Computed values

Compound	Symmetry	System	Method	Average frequency-normalised phonon broadening at 300 K from r2SCAN+U Boltzmann transport calculations [%]
Mg₄VO₅	R3̄m, #166	temperature: 300	Boltzmann equation in r2SCAN+U	0.65